Simulation summary

the gas-phase ion-pair formation e⁻ + Co(CO)(NO) → Co(NO)⁻ + CO⁺ + e⁻ | B2GP-PLYP-D3(BJ)//ωB97X-D3(BJ) (remark: not checked against measurements) | 0 K thermochemical threshold energy: 14.97 eV
the gas-phase dissociative electron attachment e⁻ + AlMe2(StBu) → AlMe(StBu)⁻ + CH3 | ωB97M-V//ωB97X-D3(BJ) (remark: not checked against measurements) | 0 K thermochemical threshold energy: 2.10 eV
gas-phase dissociative ionization e⁻ + CF3CH=CF2 → CF2=CH + CF3⁺ + 2 e⁻, parent molecule: 1,1,3,3,3-pentafluoropropene | ωB97M-V//ωB97X-D3(BJ) | 0 K thermochemical threshold energy: 13.75 eV
the gas-phase dissociative electron attachment e⁻ + PHMe2 → PHMe⁻ + CH3 | PBE0-D3(BJ)//ωB97X-D3(BJ) (remark: not checked against measurements) | 0 K thermochemical threshold energy: 2.24 eV
gas-phase ion-pair formation e⁻ + AlH3(NEtMe2) → AlH2(NEtMe2)⁺ + H⁻ + e⁻ | B2GP-PLYP-D3(BJ)//ωB97X-D3(BJ) (remark: not checked against measurements) | 0 K thermochemical threshold energy: 8.16 eV
gas-phase ion-pair dissociation e⁻ + InH(NH₂) → In(NH₂)⁺ + H⁻ + e⁻ | B2GP-PLYP-D3(BJ)//ωB97X-D3(BJ) (remark: not checked against measurements) | 0 K thermochemical threshold energy: 8.27 eV
gas-phase ion-pair formation e⁻ + MeOCH2CH2OMe → CH3OCH2CH2OCH2⁺ (rearranged) + H⁻ + e⁻, parent molecule: 1,2-dimethoxyethane | B2GP-PLYP-D3(BJ)//ωB97X-D3(BJ) (remark: not checked against measurements) | 0 K thermochemical threshold energy: 9.66 eV
gas-phase dissociative ionization e⁻ + Rh(hfac)(C2H4)2 → Rh(hfac)(C2H4)⁺ + C2H4 + 2 e⁻, hfac: hexafluoroacetylacetonato | PBE0-D3(BJ)//ωB97X-D3(BJ) (remark: not checked against measurements) | 0 K thermochemical threshold energy: 9.65 eV
the gas-phase ion-pair formation e⁻ + HfF3(OH) → HfF2(OH)⁺ + F⁻ + e⁻ | ωB97M-V//ωB97X-D3(BJ) (remark: not checked against measurements) | 0 K thermochemical threshold energy: 11.02 eV
gas-phase dissociative ionization e⁻ + GaMe2(OH) → GaMe(OH)⁺ + CH3 + 2 e⁻ | r2SCAN-D4//ωB97X-D3(BJ) (remark: not checked against measurements) | 0 K thermochemical threshold energy: 9.74 eV
dissociative electron attachment to gas-phase B(NH₂)₃ producing B(NH₂)₂⁻ and NH₂ | ωB97M-V//ωB97X-D3(BJ) (remark: not checked against measurements) | 0 K thermochemical threshold energy: 5.37 eV
gas-phase dissociative electron attachment e⁻ + AlCl2(NHMe) → AlCl(NHMe)⁻ + Cl | r2SCAN-D4//ωB97X-D3(BJ) (remark: not checked against measurements) | 0 K thermochemical threshold energy: 3.48 eV
the gas-phase dissociative ionization e⁻ + GaCl2(SMe) → GaCl2⁺ + SMe + 2 e⁻ | PBE0-D3(BJ)//ωB97X-D3(BJ) (remark: not checked against measurements) | 0 K thermochemical threshold energy: 11.37 eV
gas-phase electron-impact dissociative ionization CoO(OH)₂ + e⁻ → OH⁺ + CoO(OH) + 2e⁻ | PBE0-D3(BJ)//ωB97X-D3(BJ) (remark: not checked against measurements; the double hybrid and the other functionals disagree) | 0 K thermochemical threshold energy: 15.10 eV
gas-phase ion-pair dissociation e⁻ + AsF₄ → AsF₃⁺ + F⁻ + e⁻ | ωB97M-V//ωB97X-D3(BJ) (remark: not checked against measurements) | 0 K thermochemical threshold energy: 10.42 eV
O-loss channel forming CF₃⁻ in DEA to gaseous CF₃O, parent molecule: trifluoromethoxy radical | PBE0-D3(BJ)//ωB97X-D3(BJ) (remark: not checked against measurements) | 0 K thermochemical threshold energy: 2.67 eV
dissociative electron attachment to gas-phase C₅F₁₀O producing CF₃CFC(O)CF₃⁻ and CF₃, parent molecule: perfluoro(3-methyl-2-butanone) | B2GP-PLYP-D3(BJ)//ωB97X-D3(BJ) (remark: not checked against measurements) | 0 K thermochemical threshold energy: 0.02 eV
gas-phase ion-pair formation e⁻ + B(CH2tBu)Cl2 → BCl2⁻ + CH2tBu⁺ (rearranged) + e⁻ | r2SCAN-D4//ωB97X-D3(BJ) (remark: not checked against measurements) | 0 K thermochemical threshold energy: 9.39 eV
the gas-phase dissociative ionization e⁻ + SiCl2(NEt2) → SiCl(NEt2) + Cl⁺ + 2 e⁻ | B2GP-PLYP-D3(BJ)//ωB97X-D3(BJ) (remark: not checked against measurements) | 0 K thermochemical threshold energy: 15.57 eV
gas-phase electron-impact dissociative ionization e + GeCl(NH₂)₃ → Ge(NH₂)₃⁺ + Cl + 2e | r2SCAN-D4//ωB97X-D3(BJ) (remark: not checked against measurements) | 0 K thermochemical threshold energy: 10.35 eV
the gas-phase dissociative ionization e⁻ + InMe2F → InMe2 + F⁺ + 2 e⁻ | PBE0-D3(BJ)//ωB97X-D3(BJ) (remark: not checked against measurements) | 0 K thermochemical threshold energy: 22.49 eV
the gas-phase dissociative electron attachment e⁻ + Hf(EtCp)(NMe2)3 → Hf(NMe2)3⁻ + EtCp | ωB97M-V//ωB97X-D3(BJ) (remark: not checked against measurements) | 0 K thermochemical threshold energy: 4.34 eV
F-loss channel forming WHF₂⁻ in DEA to gaseous WHF₃ | CCSD(T)//ωB97X-D3(BJ) (remark: not checked against measurements; a ground state's spin is unsure) | 0 K thermochemical threshold energy: 4.30 eV
H⁻ production by DEA to gas-phase GaHCl₂ with GaCl₂ as the neutral fragment | CCSD(T)//ωB97X-D3(BJ) (remark: not checked against measurements) | 0 K thermochemical threshold energy: 2.61 eV
gas-phase electron-impact dissociative ionization e + AsCl₂Br → AsClBr⁺ + Cl + 2e | r2SCAN-D4//ωB97X-D3(BJ) (remark: not checked against measurements) | 0 K thermochemical threshold energy: 11.67 eV
the gas-phase dissociative ionization e⁻ + ZrH → Zr + H⁺ + 2 e⁻ | PBE0-D3(BJ)//ωB97X-D3(BJ) (remark: not checked against measurements; a ground state's spin is unsure; an atom's spin-orbit lowering may be too small) | 0 K thermochemical threshold energy: 16.45 eV
gas-phase dissociative electron attachment e⁻ + Mo(NMe2)2 → Mo(NMe2) + NMe2⁻ | PBE0-D3(BJ)//ωB97X-D3(BJ) (remark: not checked against measurements) | 0 K thermochemical threshold energy: 2.69 eV
gas-phase dissociative ionization e⁻ + CH2=C=CH2 → CH2C≡CH + H⁺ + 2 e⁻, parent molecule: allene | PBE0-D3(BJ)//ωB97X-D3(BJ) | 0 K thermochemical threshold energy: 17.40 eV
the gas-phase dissociative electron attachment e⁻ + In(allyl) → In⁻ + allyl | CCSD(T)//ωB97X-D3(BJ) (remark: not checked against measurements; a structure keeps a stray imaginary mode; an atom's spin-orbit lowering may be too small) | 0 K thermochemical threshold energy: 1.61 eV
gas-phase electron-impact dissociative ionization e + TiI₃ → TiI₂⁺ + I + 2e | PBE0-D3(BJ)//ωB97X-D3(BJ) (remark: not checked against measurements; includes a large, rough spin-orbit shift) | 0 K thermochemical threshold energy: 10.73 eV
Cl⁻ production by DEA to gas-phase SFCl with SF as the neutral fragment | CCSD(T)//ωB97X-D3(BJ) (remark: not checked against measurements) | 0 K thermochemical threshold energy: -0.79 eV
the gas-phase dissociative ionization e⁻ + FeS2 → FeS + S⁺ + 2 e⁻ | r2SCAN-D4//ωB97X-D3(BJ) (remark: not checked against measurements; a ground state's spin is unsure) | 0 K thermochemical threshold energy: 13.36 eV